Simulation summary

## the aqueous cleavage of the Al-O bond of Al(OH)2(H2O)-OSi(OH)3 (a cluster model of a silicate of Al) by acid hydrolysis with H3O⁺, 3 further explicit waters, etchant at 1 mol/L, hydrolysis
B3LYP-D4/C-PCM results
remark: this method missed its lab check; the metal has fewer neighbors than in many solids, so may react far more easily than its film; the metal may hold too few waters; ωB97M-V's barriers on metals are below measured ones; forms with a further bridge, which can be much lower, were left out
rise in G at 25 °C evaluated between the same two points as the ωB97M-V barrier: 37.5 kJ mol⁻¹

## EtOH adsorbed on graphite(0001), adsorbed without dissociation, 0.77/nm²
r2SCAN+rVV10 results
surface distortion energy: 0.00 eV
adsorbate distortion energy: 0.00 eV
interaction energy of the strained adsorbate and surface in the distortion/interaction analysis: -0.32 eV
nonlocal vdW term of the adsorption energy: -0.20 eV